Within DFT (r2SCAN), Ba₂ZnHgO₄ [P2₁/m, No. 11] (2 + 2 superlattice) is found to have a mean separation ⟨d⟩ between zinc and its 2 closest neighbors of 1.755 angstrom.